Computed values

Hg2Sb2O7 pyrochlore | r2SCAN + SOC | SOC-induced valence-band spin splitting 0.00 meV | spin-splitting coefficient αVB 0.00 eV Å | spin splitting ΔCB 0.00 meV | CB spin-splitting coefficient α 0.00 eV Å
LaMgIn2 (Fm-3m, cubic) | r2SCAN | D(EF) 0.50 per eV per atom
Pd4BiAs (C2/c, monoclinic) | r2SCAN | average net Bader charge per Pd atom -0.17 e | average net Bader charge per Bi atom 0.52 e | average net Bader charge per As atom 0.16 e
Ca4Cu2Ag5 (P2/m, monoclinic) | r2SCAN | CIE 1976 lightness 86 | CIELAB a* -1 | CIELAB b* 5 | C* value in CIELAB color space 6